DFT results

compound, symmetry, method, average high-frequency dielectric constant, directionally averaged long-wavelength refractive index
Mg4Al3GaAs4O4, P1, HLE16, 5.901, 2.429